one Xe atom on free-standing monolayer h-BN with a six-atom hole (one ring) whose 6 rim atoms each carry one H, at the maximum of the minimum-energy path through the sheet; r2SCAN+rVV10; maximum guest harmonic frequency in the rigid-sheet approximation: 124 1/cm; harmonic vib. freq. of the guest (2nd highest, frozen host): 121 1/cm
one Ar atom on free-standing graphene with a divacancy whose 4 rim atoms are replaced by O, at the transition state for passing through; r2SCAN+rVV10; maximum guest harmonic frequency in the rigid-sheet approximation: 375 1/cm; harmonic vib. freq. of the guest (2nd highest, frozen host): 297 1/cm; ν_imag along the path (sheet atoms frozen): 164 1/cm
one F atom on free-standing monolayer 1H-MoS2 with O in place of one S of the upper face, where it lands from above; r2SCAN+rVV10 (remark: within the noise); wavenumber of the guest's 3rd highest vibration in the harmonic approximation (sheet immobilized): 97 1/cm
one krypton atom on suspended defect-free graphene, at the maximum of the minimum-energy path through the sheet; r2SCAN+rVV10 (remark: bonds of the sheet break open); maximum guest harmonic frequency in the rigid-sheet approximation: 313 1/cm; harmonic vib. freq. of the guest (2nd highest, frozen host): 193 1/cm
single Se atom on freestanding pristine 1L h-BN, where the atom lands; r2SCAN+rVV10; maximum guest harmonic frequency in the rigid-sheet approximation: 204 1/cm
single P atom on freestanding pristine 1L h-BN, where the atom lands; r2SCAN+rVV10 (remark: within the noise); maximum guest harmonic frequency in the rigid-sheet approximation: 60 1/cm; harmonic vib. freq. of the guest (2nd highest, frozen host): 32 1/cm; wavenumber of the guest's 3rd highest vibration in the harmonic approximation (sheet immobilized): 20 1/cm
one Cl2 molecule on free-standing monolayer h-BN with a ten-atom hole (two fused rings) whose 8 rim atoms each carry one H, penetration transition state, optimized defect has two distinct faces, one denoted upper; r2SCAN+rVV10 (remark: the molecule can also react with the sheet; within the noise); wavenumber of the guest's 3rd highest vibration in the harmonic approximation (sheet immobilized): 89 1/cm; harmonic vibrational wavenumber ν̃ of the guest, 4th highest mode, host atoms frozen: 44 1/cm; harmonic wavenumber of the guest with the sheet held still (5th highest mode, negative if imaginary): -19 cm-1; ν_imag along the path (sheet atoms frozen): 51 1/cm
lone H₂ molecule on substrate-free graphene with a C6 ring vacancy whose 6 perimeter carbon sites are occupied by nitrogen, at the maximum of the minimum-energy path through the sheet; r2SCAN+rVV10 (remark: the molecule can also react with the sheet; within the noise); harmonic wavenumber of the guest with the sheet held still (5th highest mode, negative if imaginary): -95 cm-1
lone O atom on a substrate-free monolayer of hexagonal BN with one vacant N site, penetration transition state, optimized defect has two distinct faces, one denoted upper; r2SCAN+rVV10 (remark: within the noise); harmonic wavenumber of the guest with the sheet held still (3rd highest mode, negative if imaginary): -81 cm-1
one Ne atom on free-standing monolayer 1T-HfS2 with one S vacancy in the upper face, at the maximum of the minimum-energy path through the sheet; r2SCAN+rVV10; maximum guest harmonic frequency in the rigid-sheet approximation: 396 1/cm; harmonic vib. freq. of the guest (2nd highest, frozen host): 385 1/cm; ν_imag along the path (sheet atoms frozen): 200 1/cm